Q: What does HSE06 give for C20H10O4 in P-1?
A: The calculated smallest direct band-gap energy Eg,dir is 2.73 eV and the calculated electronic band gap Eg with SOC included is 2.66 eV.

Q: What does r²SCAN+U give for NaBa2CeF8 in I-4m2?
A: The calculated smallest direct band-gap energy Eg,dir is 2.04 eV.

Task: estimate the HSE06 result for TiGeSe3 in Pnma.
Answer: calculated smallest direct band-gap energy Eg,dir 0.63 eV, calculated electronic band gap Eg with SOC included 0.56 eV and calculated smallest same-k valence-to-conduction gap with SOC 0.59 eV

Task: estimate the r²SCAN+rVV10 result for Rb2TmInI6 in R-3 (remark: 4f levels left out).
Answer: calculated smallest direct band-gap energy Eg,dir 2.81 eV, calculated electronic band gap Eg with SOC included 2.67 eV and calculated smallest same-k valence-to-conduction gap with SOC 2.69 eV

Task: estimate the r²SCAN+rVV10 result for Rb2AuAsS4 in P21/m.
Answer: calculated smallest direct band-gap energy Eg,dir 1.17 eV and calculated electronic band gap Eg with SOC included 1.13 eV

Q: What does HSE06 give for RbCrH2F6 in C2/c?
A: The calculated smallest direct band-gap energy Eg,dir is 5.41 eV.

Task: estimate the HSE06 result for K2CdI2F2 in I4/mmm.
Answer: calculated smallest direct band-gap energy Eg,dir 3.78 eV, calculated electronic band gap Eg with SOC included 3.39 eV and calculated smallest same-k valence-to-conduction gap with SOC 3.44 eV

Task: estimate the HSE06 result for La2AgPdO6 in P-1.
Answer: calculated smallest direct band-gap energy Eg,dir 1.29 eV

Q: What does HSE06 give for RhTeI in P21/m?
A: The calculated smallest direct band-gap energy Eg,dir is 1.39 eV, the calculated electronic band gap Eg with SOC included is 0.92 eV and the calculated smallest same-k valence-to-conduction gap with SOC is 1.26 eV.

Q: What does GW (G₀W₀@r²SCAN) give for Bi3(TeO6)(BO3) in P63?
A: The calculated smallest direct band-gap energy Eg,dir is 4.64 eV, the QP weight at the VBM is 0.78, the Z_CBM is 0.83, the calculated electronic band gap Eg with SOC included is 4.06 eV and the calculated smallest same-k valence-to-conduction gap with SOC is 4.17 eV.

Task: estimate the HSE06 result for Gd2O2(SO4) in C2/c.
Answer: calculated smallest direct band-gap energy Eg,dir 7.05 eV

Task: estimate the HSE06 result for ordered Rb0.5Li0.5BBr4 in R-3.
Answer: calculated smallest direct band-gap energy Eg,dir 5.99 eV, calculated electronic band gap Eg with SOC included 5.84 eV and calculated smallest same-k valence-to-conduction gap with SOC 5.94 eV